DFT-LDA predicts that YRhNiB2C [I-4m2, no. 119] has a formation enthalpy of -0.6 eV per atom.
RPA@r2SCAN gives Ag2MgSiO4 [C2/m, no. 12] a formation enthalpy of -1.9 eV per atom.
WC gives Ba3SrTaNbO9 [P3m1, no. 156] (remark: doubtful: it includes the strain energy of another functional's geometry) a formation enthalpy of -3.0 eV per atom.
DFT (PBEsol) predicts that Hf2ZrTi3Al6 [C2/m, no. 12] has a formation enthalpy of -0.4 eV per atom.
TM predicts that NaSnAs [P63mc, no. 186] (remark: doubtful: it includes the strain energy of another functional's geometry) has a formation enthalpy of -0.4 eV per atom.
DFT (PBEsol) gives SnHfO4 [Pmmm] a formation enthalpy of -2.6 eV per atom.
vdW-DF-C09 predicts that BaAg2AlS4 [I222] has a formation enthalpy of -1.1 eV per atom.
BEEF-vdW predicts that Ti3CrN4 [Pm-3m, no. 221] has a formation enthalpy of -1.4 eV per atom.
DFT (PBEsol) predicts that La2CdSi [Fm-3m, no. 225] has a formation enthalpy of -0.4 eV per atom.
DFT-LDA predicts that ScSbCr2O6 [R3, no. 146] (remark: not the ground state; doubtful: it includes the strain energy of another functional's geometry) has a formation enthalpy of -2.3 eV per atom.
mBEEF predicts that Ag2SnTe3 [Imm2, no. 44] (remark: doubtful: it includes the strain energy of another functional's geometry) has a formation enthalpy of -0.2 eV per atom.
DFT-LDA gives Al5P3Se3 [Pmm2] a formation enthalpy of -0.7 eV per atom.